## non-crystalline In-Ga oxide of metal composition In:Ga = 1:1, O atom (bonded to 2 In and 2 Ga; to 2 In and 1 Ga without the defect; 3.44 Å from the defect) at an O vacancy holding one H (charge -1; as H on metal; the missing O was bonded to 1 In and 2 Ga; nearest metals In at 1.5 Å, Ga at 1.7 Å, Ga at 2.7 Å, Ga at 3.5 Å and In at 3.7 Å)
LAK on r2SCAN geometries results
remark: such values missed their lab check; a learned potential made the glass; metals trap two of the electrons, and in HSE06 such forms are almost never as stable as charge +1
C_Q(¹⁷O): -2.13 MHz

## reaction Ni(CO)₃(g) → Ni(CO)₂(g) + CO(g)
r2SCAN-D4//ωB97X-D3(BJ) results
remark: not checked against measurements
D_0: 1.71 eV